Calculated properties

| formula | case | method | remark | result |
|---|---|---|---|---|
| dimerized Ge(100) slab (2×1 reconstruction, one terminal H per dimer atom) | band of the symmetric C-H stretch of CH3 bonded to N (the lower in wavenumber of 2 such; 2 modes per cell) at the reacting site after the step Ge-H* + Hf(NEtMe)4 → Ge-Hf(NEtMe)3* + HNEtMe, 1.3 nm² cell | DFT (PBEsol) | the product may have lower forms | average bond length for the stretching mode 1.117 Å |
| dimerized Si(100) slab (2×1 reconstruction, one terminal H per dimer atom) | band of the C-H stretch of CH3 bonded to N (one mode per cell) at the reacting site after the step Si-H* + Hf(NEtMe)4 → Si-NEtMe* + HfH(NEtMe)3, 1.2 nm² cell | DFT (PBEsol) | not checked against measurements; the product may have lower forms | surface-normal component of the infrared intensity per cell 11 km/mol |
| Sr + Ru system (two neutral atoms in free space) | lowest electronic state found, relative to the separate atoms | scalar-relativistic PBE0 | not checked against measurements | interaction energy at a separation of 1.4 Å 25.70 eV; interaction energy at a separation of 1.5 Å 14.87 eV; interaction energy at a separation of 1.6 Å 8.144 eV; interaction energy at a separation of 1.8 Å 1.858 eV; interaction energy at a separation of 2 Å -0.262 eV; interaction energy at a separation of 2.2 Å -0.820 eV |
| dehydrated a-SiO₂ surface carrying free OH groups (1.4 per nm²) alongside strained, exposed Si atoms | intact adsorbed N2H4, coverage 0.69 per nm² | r2SCAN on r2SCAN+rVV10 geometries | one small patch, and a learned potential made the glass; the surface is metastable, as it has a lower form | ΔE_vac relative to the adsorbate-free surface -0.74 eV |
| *CNC(CH3)NCHO → *CNC(CH3)NCO + *H over Ir(111) | - | r2SCAN+rVV10//rev-vdW-DF2 | the same calculation in rev-vdW-DF2 missed its lab check | forward activation barrier from the adsorbed reactant 0.79 eV |
| amorphous In-Ga-Zn oxide (In:Ga:Zn = 1:3:2) | O atom (bonded to 2 Ga and 1 Zn; 3.53 Å from the defect) at interstitial H (charge +1; as a hydroxyl; nearest metals Ga at 2.4 Å, In at 2.7 Å, In at 2.7 Å, Ga at 3.0 Å and Zn at 3.3 Å) | HSE06 on r2SCAN geometries | such values missed their lab check; a learned potential made the glass | ¹⁷O quadrupole coupling constant (C_Q) 5.95 MHz |
| gas-phase dissociative electron attachment e⁻ + SiEtF → SiEt + F⁻ | - | r2SCAN-D4//ωB97X-D3(BJ) | not checked against measurements | thermochemical reaction threshold ΔE(0 K) 2.91 eV |
| aqueous In-P scission with HF as the etching species (In(OH)₂(H₂O)-PH₂ cluster for InP) | no further explicit waters, etchant at 1 mol/L, a path on which the metal first binds the new group | DLPNO-CCSD(T)/CBS//B3LYP-D4 plus ωB97M-V/SMD solvation | this method missed its lab check; the change with temperature is unreliable; the metal has fewer neighbors than in many solids, so may react far more easily than its film; the metal may hold too few waters; ωB97M-V's barriers on metals are below measured ones | log10(k_Eyring/s⁻¹) per bond at 80 °C with 1 mol/L etchant -2.9 |